[PBEsol+D3(BJ)] C36H30N4 (P-1), at 2 GPa: theoretical lowest direct band-gap energy E_dir = 0.805 eV
[hybrid DFT (HSE06)] Re2HfS3Se2Te (Cm), -0.8% biaxial strain in the (001) plane: theoretical lowest direct band-gap energy E_dir = 1.480 eV